First-principles data

Ru2Co [P-3m1], (0001) surface, 12.6 Å film by PBEsol+SOC → surface energy σ 2.80 J/m²
RhIrBaSi2(100) slab [I-4m2, tetragonal], film thickness 4.1 Å by BEEF-vdW (remark: doubtful: it includes the strain energy of another functional's geometry) → surface energy σ 1.35 J/m²